Simulation summary

PBEsol+DMFT run on Mg4RhAg3 (P4/mmm) finished: largest persistent d-electron local moment in the paramagnet = 0.026 Bohr magnetons, largest instantaneous d-shell magnetic moment = 0.944 Bohr magnetons, quasiparticle mass enhancement = 1.022
DFT (PBEsol) run on Mg2FeGa3 (P63/mmc), (10-10) surface, 9.0 Å film finished: avg. NN distance r_NN = 2.617 Å, film thickness measured between the outermost atomic centers = 7.669 Å, separation of the closest pair of atoms = 2.503 Å
HSE06 hybrid DFT run on Hf3ZrC2Sn2(11-20) surface (P3m1), 6.6 Å film finished: average DOS within approximately ±0.2 eV of the Fermi level = 0.399 states/eV per atom
HSE06 hybrid DFT run on SrSiO3(010) surface (Pna2_1), 16.9 Å film finished: E_vac − E_VBM = 6.52 eV
DFT (PBEsol) run on CuAu5Sn4 (I4) finished: formation energy from the elements = -0.13 eV per atom
DFT (PBEsol) run on Ba4Cu2Au (C2/m) finished: formation energy from the elements = -0.13 eV per atom
SevenNet-0 (machine-learned potential) run on La2MnAuN (P4/mmm), neutral La vacancy, 30-atom cell, from the pure elements finished: defect formation energy = 1.91 eV
r2SCAN meta-GGA run on LaPtInGa2(100) surface (P4/nmm), 4.4 Å film finished: workfunction = 3.75 eV
HSE06 hybrid DFT run on ordered BaSe0.5Te0.5(110) surface (P4/mmm), 10.1 Å film finished: avg. NN distance r_NN = 3.340 Å, film thickness measured between the outermost atomic centers = 7.093 Å, separation of the closest pair of atoms = 3.223 Å
DFT (PBEsol) run on Zr6B2CS3 (C2/m) finished: wavenumber of the lowest-lying optical phonon at the Brillouin zone centre (negative if imaginary) = 118.0 1/cm
HSE06 hybrid DFT run on BaAgInP2 (C2/m), neutral phosphorus monovacancy (3-fold site), 30-atom cell, from the pure elements (remark: doubtful: it includes the strain energy of another functional's geometry) finished: defect formation energy = 1.60 eV
r2SCAN meta-GGA run on NbMo3S8 (Cm) finished: average DOS within approximately ±0.4 eV of the Fermi level = 0.280 states/eV per atom
HISS run on YCuS2(001) surface (P2_12_12_1), 18.5 Å film finished: theoretical electronic band gap = 2.52 eV
DFT (PBEsol) run on ordered Cd0.4Hg0.6Te(100) surface (Imm2), 4.6 Å film finished: theoretical minimum direct band gap = 1.543 eV
HSE06 hybrid DFT run on Ca3Ni2Zn2Sb4 (P-3m1) finished: average DOS within approximately ±0.4 eV of the Fermi level = 0.432 states/eV per atom
r2SCAN+D3(BJ) run on AlSCl (P2_1/m), neutral hydrogen interstitial defect, 48-atom cell finished: total magnetization of the cell = 1 Bohr magnetons, max. atomic spin moment m_s = 0.257 Bohr magnetons